According to r²SCAN+rVV10, Ni2Sc2Te5 (P4/mmm) has a highest magnetic moment on any atom of 0.90 Bohr magnetons, a net magnetization of 0.00 T, a magnitude of the spin polarisation P at the Fermi energy of 0.00 % and a FM stabilisation energy against the most favourable competing order of -88 meV per magnetic atom.